Simulation summary

Q: What does PET-OMat-S (machine-learned potential) give for MnCo3Ni12 [P4/mmm]?
A: The formation energy is -0.02 eV per atom.

Task: estimate the r²SCAN result for NbRu5Ge4 [P4/mmm] (on the lattice of NbRu5Si4).
Answer: mean NN distance 2.533 Å and average distance from the Ge site to its 8 nearest neighbors 2.530 Å

Q: What does EAM (force field) give for Zr2W3Ni [C2] (at 8 GPa)?
A: The V/N is 16.4 Å^3/atom.

Task: estimate the SCAN+rVV10 result for tetragonal RuNi2Pt2Pd [P4/mmm] (-2% biaxial strain in the (001) plane).
Answer: density of states N(E) averaged over approximately EF ± 0.2 eV 1.099 states/eV per atom, DOS spin polarization near EF -44.89 % and max. atomic spin moment ms 0.907 μB

Task: estimate the MACE-MPA-0 (machine-learned potential) result for CuAgP2O4 [P1].
Answer: wavenumber of the lowest-lying optical phonon at the Brillouin zone centre (negative if imaginary) 48.01 cm^-1

Q: What does r2SCAN+SOC give for rhombohedral LaRu12B6 [R-3m]?
A: The V/N is 12.5 Å^3/atom.

Q: What does MACE-MPA-0 (machine-learned potential) give for tetragonal MoPdNi2Ge2 [P4mm]?
A: The elastic stiffness coefficient c44 is 62.27 GPa and the Poisson's ratio (Hill) is 0.389.

Task: estimate the HSE06 result for tetragonal BaMg2GaO4F [I4/mcm].
Answer: computed Eg 4.91 eV